First-principles data

DFT (r2SCAN) predicts that MgSrBaSi2O7 [P2_1] has an EFG Vzz (Ba) of -11.2 ×10²¹ V/m², a quadrupole asymmetry parameter for barium of 0.41, a modulus of the barium nuclear quadrupole coupling e²Qq/h of 64.1 MHz, a highest Ba NQR frequency of 32.9 MHz, an EFG Vzz (Sr) of -3.76 ×10²¹ V/m² and a quadrupole asymmetry parameter for strontium of 0.51.

r²SCAN+U gives CsTi(SO4)2 [P-1] an EFG Vzz (Cs) of 5.25 ×10²¹ V/m², a quadrupole asymmetry parameter for cesium of 0.11, a modulus of the cesium nuclear quadrupole coupling e²Qq/h of 0.435 MHz, a highest Cs NQR frequency of 0.093 MHz, an EFG Vzz (Ti) of 8.25 ×10²¹ V/m² and a quadrupole asymmetry parameter for titanium of 0.23.

r²SCAN+U predicts that Ag2PbNpI8 [P-1] has an EFG Vzz (Ag) of 4.96 ×10²¹ V/m², a quadrupole asymmetry parameter for silver of 0.87, an EFG Vzz (Pb) of -12.6 ×10²¹ V/m² and a quadrupole asymmetry parameter for lead of 0.86.

r²SCAN+rVV10 predicts that Bi3SnAu3 [R-3] has an EFG Vzz (Sn) of 4.46 ×10²¹ V/m², a quadrupole asymmetry parameter for tin of 0.00, an EFG Vzz (Bi) of -18.1 ×10²¹ V/m², a quadrupole asymmetry parameter for bismuth of 0.92, a modulus of the bismuth nuclear quadrupole coupling e²Qq/h of 185 MHz and a highest Bi NQR frequency of 28.6 MHz.